Calculations on YIn2GaN4 (No. 6) with SevenNet-0 (machine-learned potential) yield an atomic volume of 16 Å^3/atom.
With DFT-LDA, we obtain for K3LuTa2O8 (No. 164) (remark: doubtful) a directionally averaged hole effective mass (harmonic mean) of 3.699 mₑ.
Calculations on Gd3GaO (No. 221) ([001] axis strained uniaxially by -2.4%) with MACE-MPA-0 (machine-learned potential) (remark: not the ground state; without LO-TO splitting) yield a highest-frequency Γ mode without LO–TO splitting of 389 1/cm.
With r²SCAN, we obtain for CsLiSe (No. 129) a lattice parameter a of 4.687 Å, a unit cell dimension c of 7.967 Å, a ρ_calc of 4.152 g cm⁻³, an average nearest-neighbor distance of 2.991 Å and an average distance from Li to its 4 nearest neighbors of 2.690 Å.
With EAM (force field), we obtain for TiTa7 (No. 123) a lowest optical phonon frequency at Γ (imaginary shown as negative) of 76.48 1/cm.
With GGA-PBEsol, we obtain for Rh3Ag (No. 65) (keeping the Pd3Ag lattice) a room-temperature resistivity of 22 μΩ cm.
Calculations on Ge3Ga3Sb3SeS2 (No. 157) ([11-20] axis strained uniaxially by -1%) with HSE06+D3(BJ) yield an atomic volume of 25 Å^3/atom.
With PET-OMat-S (machine-learned potential), we obtain for In5P4Sb (No. 119) a single-crystal elastic constant C44 of 34.12 GPa, a Hill-averaged Poisson ratio of 0.283, a hardness (Vickers, empirical estimate) of 3.996 GPa, a polycrystalline longitudinal sound velocity of 4.262 km/s, a transverse sound velocity v_t of the polycrystalline aggregate of 2.345 km/s and a θ_D from elastic constants of 255.4 K.
With PET-OMat-S (machine-learned potential), we obtain for Al5N2As3 (R3m) (remark: without LO-TO splitting) a highest-frequency Γ mode without LO–TO splitting of 655 1/cm.
Calculations on HZO (No. 65) with r²SCAN yield a theoretical lowest direct bandgap of 4.141 eV.
Calculations on TiAuZn2 (Fm-3m) with r²SCAN yield a room-temperature resistivity of 59 μΩ cm.
With r2SCAN+D3(BJ)-ATM, we obtain for ScVO2Br2 (Pmm2) an atomic volume of 19 Å^3/atom.
With MACE-MPA-0 (machine-learned potential), we obtain for Ag2TlBSe4 (No. 82) a modulus of rigidity (Hill average) of 11.98 GPa, a polycrystalline Young's modulus (Hill) of 33.26 GPa, a single-crystal elastic constant C11 of 61.69 GPa, a single-crystal elastic constant C12 of 44.50 GPa, a single-crystal elastic constant C13 of 43.13 GPa and a single-crystal elastic constant C33 of 60.34 GPa.
With GGA-PBEsol, we obtain for tungsten diphosphide (No. 12) (+3% biaxial strain parallel to (100)) a N(E) within ~0.2 eV of E_F of 0.278 states/eV per atom, an E_strained − E_unstrained of 30.61 meV atom⁻¹ and a mean in-plane normal stress in the tension-positive convention of 10.82 GPa.
With GGA-PBEsol, we obtain for Cu2HgSnS2Te2 (No. 42) a heat of formation of -0.2 eV/atom.
Calculations on CsTlIn2Cl4 (No. 10) with SevenNet-0 (machine-learned potential) yield a lowest optical phonon frequency at Γ (imaginary shown as negative) of -39.76 1/cm.
With r²SCAN, we obtain for SrAg2Te2 (No. 164) a ρ_calc of 6.294 g cm⁻³, an average nearest-neighbor distance of 2.973 Å, a lattice parameter a of 4.696 Å, a unit cell dimension c of 7.715 Å and a Sr-site bond length averaged over the 6 nearest neighbours of 3.322 Å.
Calculations on Ti3PtB4 (No. 47) with PET-OMat-S (machine-learned potential) yield a bulk elastic modulus of 223 GPa.
With r2SCAN+rVV10, we obtain for V6CuAu (No. 200) an atomic volume of 13 Å^3/atom.
With HSE, we obtain for TaW5 (No. 65) a heat of formation of -0.1 eV/atom.
With GGA-PBEsol, we obtain for HfZrRu2Bi2 (No. 115) a heat of formation of -0.2 eV/atom.
With GGA-PBEsol, we obtain for InGaN2 (No. 160) an atomic volume of 13 Å^3/atom.
With AM05, we obtain for YZrFeAl3 (No. 160) a N(E) within ~0.2 eV of E_F of 1.035 states/eV per atom, a spin polarization P close to the Fermi level of -9.43 % and a largest atomic spin magnetic moment of 1.869 μB.
With HSEsol+SOC, we obtain for Hf2ZrRh (P4/mmm) (+1.6% uniaxial strain along [110], other dimensions held) a N(E) within ~0.2 eV of E_F of 0.695 states/eV per atom, a Fermi-surface average of v_F of 4.080 10⁵ m/s, an E_strained − E_unstrained of 3.565 meV atom⁻¹ and a uniaxial stress σ (positive in tension) of 3.595 GPa.